r2SCAN gives SnBrCl in Pnma a formation energy per atom of -1.0 eV/atom. r2SCAN gives the (0001) surface of Y3Ni13B2 in P6/mmm (remark: on the Ni side of (0001), with the saddle 0.28 eV below the gas) an energy barrier for dissociating gaseous H2 on the surface (r²SCAN) of 0 eV.